DFT results

1. MnBe$_2$ (20$\bar{2}$1) [P6$_3$/mmc, hexagonal]: DFT (r2SCAN) work function Φ 4.64 eV
2. CsTlO2 [P63/mmc]: GW (G0W0@r²SCAN) theoretical band gap E$_g$ 2.17 eV
3. W$_3$O$_8$ [Pbam, orthorhombic]: r²SCAN+U K$_0$ 193 GPa
4. NaCd2 [P6/mmm], (0001) surface: DFT (PBEsol) surface energy per unit area 0.43 J/m²
5. Sc$_2$OsIr [Fm$\bar{3}$m, cubic]: DFT (r2SCAN) room-temperature resistivity 3.3 uOhm cm
6. ScTc [Pmma]: DFT (r2SCAN) ratio of the two largest principal plasma energies (smaller/larger) 0.79, solar absorptivity of a planar surface 33 %, daylight transmittance at a film thickness of 200 nm 0.00 %, −ε′/ε″ (555 nm) 0.07, reflectance at 555 nm 47 %, difference in reflectivity between polarization directions at a wavelength of 555 nm 3 points
7. ordered Mg$_{0.8}$Zn$_{0.2}$Se [I$\bar{4}$, tetragonal]: r²SCAN+rVV10 ΔE$_f$ -1.32 eV per atom
8. rubidium tungstate [C2/m, monoclinic], temperature: 900, carriers: electrons, doping: 19: AMSET, without screening, in r²SCAN with spin-orbit coupling electron mobility at 900 K (AMSET) 2 cm² V⁻¹ s⁻¹, S (AMSET, n$_e$ = 10¹⁹ cm⁻³, T = 900 K) -372 uV/K, maximum n-type power factor at 900 K (AMSET) 0.8 μW/(cm K²)
9. ScAuAl$_2$ [Cmcm, orthorhombic]: DFT (r2SCAN) volume 17.8 Å3/atom
10. Li$_3$Mn$_2$(P$_2$O$_7$)$_2$ [P1, triclinic]: DFT (r2SCAN) rigidity modulus 37 GPa, Young modulus 96 GPa
11. cadmium chromate (010) [Cmcm, orthorhombic], ISPIN = 1: r²SCAN+rVV10 surface energy per unit area 0.67 J/m²
12. palladium silicide (101) [I4/mmm, tetragonal]: DFT (r2SCAN) work function Φ 4.41 eV; vs measured: Pd2Si (P-62m): work function 5.1 eV (approximate mid-value of reported values)
13. Fe$_{15}$GaGe$_4$ [R$\bar{3}$m, rhombohedral]: DFT (r2SCAN) volume 11.9 Å3/atom
14. GaNaTe2 [I4/mcm, no. 140]: Boltzmann equation in r²SCAN r2SCAN Boltzmann-equation mean phonon linewidth relative to frequency at 300 K 9.86 %
15. CuMg$_2$InSe$_4$ (101) [I$\bar{4}$2m, tetragonal]: DFT (r2SCAN) surface energy per unit area 0.53 J/m²
16. SbSe2 [C2/m], (11-5) surface: DFT (r2SCAN) surface energy per unit area 0.26 J/m²